Calculated properties

amorphous ternary oxide containing indium and gallium in a mole ratio of 1 to 1, O atom (bonded to 3 Ga; 2.65 Å from the defect) at interstitial H (charge +1; as a hydroxyl; nearest metals Ga at 2.3 Å, Ga at 2.3 Å, Ga at 2.5 Å, Ga at 2.9 Å and In at 3.2 Å) / HSE06 on r2SCAN geometries (remark: such values missed their lab check; a learned potential made the glass) / ¹⁷O quadrupolar coupling constant C_Q 5.73 MHz
amorphous ternary oxide containing indium and zinc in a mole ratio of 1 to 3, O atom (bonded to 1 In and 3 Zn; 3.31 Å from the defect) at an O vacancy holding two H (charge +2; as one H on metal and a hydroxyl; the missing O was bonded to 3 In and 1 Zn; nearest metals Zn at 2.1 Å, In at 2.1 Å, In at 2.2 Å, In at 2.7 Å and Zn at 2.8 Å) / r2SCAN (remark: such values missed their lab check; a learned potential made the glass) / ¹⁷O quadrupolar coupling constant C_Q 1.26 MHz / EFG asymmetry parameter η 0.15
a-InGaZnO4 (low density, 4.75 g/cc), O atom (bonded to 1 In, 1 Ga and 2 Zn at 1.88 to 2.42 Å), defect-free, quenched sample 2 / HSE06 on r2SCAN geometries (remark: such values missed their lab check; a learned potential made the glass) / ¹⁷O quadrupolar coupling constant C_Q 2.69 MHz
amorphous In-Zn oxide (In:Zn = 1:1), O atom (bonded to 3 In; 2.67 Å from the defect) at an O vacancy (charge +2; the missing O was bonded to 4 In; nearest metals In at 2.1 Å, In at 2.3 Å, In at 2.6 Å, In at 2.7 Å and Zn at 3.0 Å) / HSE06 on r2SCAN geometries (remark: such values missed their lab check; a learned potential made the glass; includes a lasting rearrangement of the glass) / ¹⁷O quadrupolar coupling constant C_Q 4.63 MHz
a-InGaZnO (In:Ga:Zn = 3:1:1), O atom (bonded to 3 In; to 3 In and 1 Ga without the defect; 3.03 Å from the defect) at an O vacancy (charge +2; the missing O was bonded to 3 In; nearest metals In at 2.6 Å, In at 2.6 Å, In at 2.7 Å, In at 3.1 Å and In at 3.5 Å) / HSE06 on r2SCAN geometries (remark: such values missed their lab check; a learned potential made the glass) / ¹⁷O quadrupolar coupling constant C_Q 4.41 MHz
a-InGaZnO (In:Ga:Zn = 1:3:2), O atom (bonded to 2 Ga and 1 Zn; 2.97 Å from the defect) at an O vacancy (charge 0; the missing O was bonded to 3 Ga; nearest metals Ga at 1.4 Å, Ga at 1.7 Å, Ga at 2.1 Å, Ga at 3.5 Å and Ga at 3.5 Å) / HSE06 on r2SCAN geometries (remark: such values missed their lab check; a learned potential made the glass) / ¹⁷O quadrupolar coupling constant C_Q 5.55 MHz
amorphous In-Zn oxide (In:Zn = 5:1), O atom (bonded to 3 In and 1 Zn; 3.83 Å from the defect) at interstitial H (charge +1; as a hydroxyl; nearest metals In at 2.6 Å, In at 2.7 Å, In at 2.9 Å, In at 3.0 Å and In at 3.2 Å) / HSE06 on r2SCAN geometries (remark: such values missed their lab check; a learned potential made the glass) / ¹⁷O quadrupolar coupling constant C_Q 2.48 MHz
amorphous In-Zn oxide (In:Zn = 1:5), O atom (bonded to 4 Zn; 2.62 Å from the defect) at an O vacancy (charge +2; the missing O was bonded to 4 Zn; nearest metals Zn at 1.9 Å, Zn at 2.0 Å, Zn at 2.1 Å, Zn at 2.5 Å and Zn at 2.9 Å) / LAK on r2SCAN geometries (remark: such values missed their lab check; a learned potential made the glass) / ¹⁷O quadrupolar coupling constant C_Q -1.74 MHz
amorphous In-Ga-Zn oxide (In:Ga:Zn = 1:1:2), O atom (bonded to 1 In, 1 Ga and 2 Zn; 3.55 Å from the defect) at interstitial H (charge +1; as a hydroxyl; nearest metals Ga at 2.3 Å, Zn at 2.4 Å, Ga at 2.7 Å, Zn at 2.9 Å and Ga at 3.6 Å) / r2SCAN (remark: such values missed their lab check; a learned potential made the glass) / ¹⁷O quadrupolar coupling constant C_Q -2.46 MHz / EFG asymmetry parameter η 0.34
amorphous ternary oxide containing indium and gallium in a mole ratio of 1 to 5, O atom (bonded to 3 In; 2.66 Å from the defect) at interstitial H (charge -1; as H on metal; nearest metals Ga at 1.5 Å, Ga at 2.8 Å, Ga at 3.1 Å, Ga at 3.3 Å and In at 3.4 Å) / r2SCAN (remark: such values missed their lab check; a learned potential made the glass; usually not the lowest form at this charge) / ¹⁷O quadrupolar coupling constant C_Q 6.41 MHz / EFG asymmetry parameter η 0.44
a-InGaZnO (In:Ga:Zn = 3:1:2), O atom (bonded to 1 In and 3 Zn; 3.78 Å from the defect) at an O vacancy (charge 0; the missing O was bonded to 2 In and 1 Ga; nearest metals In at 1.7 Å, In at 2.3 Å, Ga at 2.4 Å, Ga at 3.1 Å and Zn at 3.5 Å) / LAK on r2SCAN geometries (remark: such values missed their lab check; a learned potential made the glass; it may ionize in a larger cell) / ¹⁷O quadrupolar coupling constant C_Q 2.88 MHz
a-InGaZnO (In:Ga:Zn = 5:1:3), O atom (bonded to 3 In; 3.79 Å from the defect) at interstitial H (charge -1; as a hydroxyl; nearest metals Zn at 2.5 Å, Zn at 2.6 Å, Zn at 2.6 Å, In at 2.9 Å and In at 2.9 Å) / r2SCAN (remark: such values missed their lab check; a learned potential made the glass; metals trap two of the electrons, and in HSE06 such forms are almost never as stable as charge +1; includes a lasting rearrangement of the glass) / ¹⁷O quadrupolar coupling constant C_Q 6.06 MHz / EFG asymmetry parameter η 0.20
amorphous In-Ga oxide (In:Ga = 2:1), O atom (bonded to 3 In; 2.55 Å from the defect) at interstitial H (charge -1; as H on metal; nearest metals In at 1.8 Å, In at 2.2 Å, In at 2.5 Å, In at 3.0 Å and In at 3.2 Å) / HSE06 on r2SCAN geometries (remark: such values missed their lab check; a learned potential made the glass; usually not the lowest form at this charge; includes a lasting rearrangement of the glass) / ¹⁷O quadrupolar coupling constant C_Q -5.20 MHz
amorphous In-Ga-Zn oxide (In:Ga:Zn = 5:1:6), O atom (bonded to 2 In and 2 Zn; 3.07 Å from the defect) at an O vacancy holding one H (charge -1; as H on metal; the missing O was bonded to 2 In and 2 Zn; nearest metals In at 1.6 Å, In at 1.9 Å, In at 2.5 Å, Zn at 2.5 Å and Zn at 2.8 Å) / HSE06 on r2SCAN geometries (remark: such values missed their lab check; a learned potential made the glass; it may ionize in a larger cell; metals trap two of the electrons, and in HSE06 such forms are almost never as stable as charge +1; includes a lasting rearrangement of the glass; the sign means little, as η is near 1) / ¹⁷O quadrupolar coupling constant C_Q -2.87 MHz
amorphous Ga-Zn oxide (Ga:Zn = 2:1), O atom (neighbours Ga at 1.86 Å (which has 4 O), Zn at 1.95 Å (5 O), Ga at 2.03 Å (4 O), Ga at 2.09 Å (5 O); 3.92 Å from the defect) at an O vacancy holding two H (charge 0; as two H on metals; the missing O was bonded to 3 Ga; nearest metals Ga at 1.9 Å, Ga at 2.0 Å, Ga at 2.4 Å, Ga at 3.3 Å and Ga at 3.4 Å) / r2SCAN (remark: such values missed their lab check; a learned potential made the glass; the sign means little, as η is near 1) / ¹⁷O quadrupolar coupling constant C_Q -2.17 MHz / EFG asymmetry parameter η 0.91
a-InGaZnO (In:Ga:Zn = 1:1:4), O atom (bonded to 3 In and 2 Zn; to 3 In and 1 Zn without the defect; 2.72 Å from the defect) at interstitial H (charge -1; as H on metal; nearest metals In at 1.8 Å, Ga at 2.4 Å, Zn at 2.6 Å, Zn at 2.7 Å and Ga at 3.3 Å) / LAK on r2SCAN geometries (remark: such values missed their lab check; a learned potential made the glass; usually not the lowest form at this charge) / ¹⁷O quadrupolar coupling constant C_Q 1.66 MHz